| compound | system | method | remark | result |
|---|---|---|---|---|
| surface formed by adsorbing HF on bare rutile TiO2(110) at an areal density of 3.5 nm⁻² | in-plane supercell area: 1.15 nm2 | r²SCAN+rVV10 | a rebuilt layer, which a real surface needn't reach; sensitive to the slab's thickness | mean Bader charge (added H bonded to 1 O) 0.64 e; mean H-O bond length (added H bonded to 1 O) 0.975 Å |
| hydroxylated monoclinic HfO2(001) with a bridging OH coverage of 7.6 per nm², in which 5.7 OH per nm² have been replaced by Br | in-plane supercell area: 1.05 nm2 | r²SCAN+rVV10 | - | mean Bader charge (added Br bonded to 2 Hf) -0.63 e; mean Br-Hf bond length (added Br bonded to 2 Hf) 2.756 Å |
| restructured amorphous SiO2 bearing OH groups, of which 1.4 per nm² have been replaced with fluorine | in-plane supercell area: 1.45 nm2 | r²SCAN+rVV10 | one patch of a glass that a learned potential made | mean Bader charge (added F bonded to 1 Si) -0.86 e; mean F-Si bond length (added F bonded to 1 Si) 1.568 Å |
| AlN(10-10) (initially clean) + 2.2 HF(ads) per nm² | in-plane supercell area: 0.93 nm2 | r²SCAN+rVV10 | - | mean Bader charge (added F bonded to 1 Al) -0.90 e; mean F-Al bond length (added F bonded to 1 Al) 1.675 Å |
| initially bare bixbyite In2O3(111), after replacing 10.1 O per nm² by S | in-plane supercell area: 1.78 nm2 | r²SCAN+rVV10 | a rebuilt layer, which a real surface needn't reach | mean Bader charge (added S bonded to 3 In) -0.88 e; mean S-In bond length (added S bonded to 3 In) 2.484 Å |
| initially bare Cu(111), after adsorbing 13.7 N per nm² | 0.66 nm² cell | r²SCAN+rVV10 | a rebuilt layer, which a real surface needn't reach | mean Bader charge (added N bonded to 6 Cu, with at least one of those over 0.6 Å above it) -1.32 e; mean N-Cu bond length (added N bonded to 6 Cu, with at least one of those over 0.6 Å above it) 1.909 Å |